| Compound | Space group | Case | Functional | Remark | Result |
|---|---|---|---|---|---|
| NaEr(SO4)2 | P21/m | at 300 K | r²SCAN | - | a-axis lattice thermal conductivity of a single 100 nm grain 1.8 W/m-K; κ_L ∥ b (within one 100 nm grain) 1.9 W/m-K; κ_L along c in a single 100 nm grain 0.76 W/m-K |
| MgNiCoF6 | P-31c | at 300 K | r2SCAN+U | - | third-order anharmonic force in classically sampled thermal configurations as a percent of the harmonic force 19; % of heat-carrying phonon scattering from 4ph processes 5; tunnelling contribution as a percentage of thermal conductivity 7 |
| SnCa3H2 | Cmcm, orthorhombic | hole transport | r2SCAN with spin–orbit coupling | The undoped crystal's own electrons and holes change the coefficient by 10 μV/K or more up to 10¹⁹ per cm³ at 600 K and up to 10²⁰ at 900 K, and the second set's often at heavier doping and lower temperature too. Those values, of which some even have their sign reversed, hang on the gap, and on giving electrons and holes the same relaxation time. r2SCAN usually makes a gap too narrow. HSE06 gives these bands a gap of 0.51 eV | 600 K Seebeck coefficient when doped to 1e+18 carriers per cubic centimeter -14 μV K⁻¹; 600 K Seebeck coefficient when doped to 1e+19 carriers per cubic centimeter 359 μV K⁻¹; 600 K Seebeck coefficient when doped to 1e+20 carriers per cubic centimeter 221 μV K⁻¹; 600 K Seebeck coefficient when doped to 1e+21 carriers per cubic centimeter 117 μV K⁻¹ |
| MoTeO6 | R-3, rhombohedral | temp. 600 K | r²SCAN | - | frequency at 50% cumulative lattice thermal conductivity 97 1/cm; frequency at 90% cumulative lattice thermal conductivity 186 1/cm |
| BiSb3Te6 | R3m | - | r2SCAN+rVV10 | - | rms displacement of Bi along c at 298 K 0.141 Å; 298 K rms displacement ⟨u_⊥c²⟩^(1/2) of bismuth atoms 0.108 Å; rms displacement of Sb along c at 298 K 0.145 Å; 298 K rms displacement ⟨u_⊥c²⟩^(1/2) of antimony atoms 0.112 Å; rms displacement of Te along c at 298 K 0.119 Å; 298 K rms displacement ⟨u_⊥c²⟩^(1/2) of tellurium atoms 0.102 Å |
| BaZnFeF7 | P21/c | - | r2SCAN+U and HSE06 | - | frequency of the highest polar LO mode 582 1/cm |
| SbO2F | Cc, monoclinic | temp. 300 K | r²SCAN | - | median phonon MFP for thermal transport 40 nm; v_median of heat-carrying phonons 4.0 km s⁻¹; median lifetime of heat-carrying phonons 9.5 ps |
| InNb3P6O24 | R3, rhombohedral | - | r²SCAN | - | ΔH_f -2.55 eV per atom |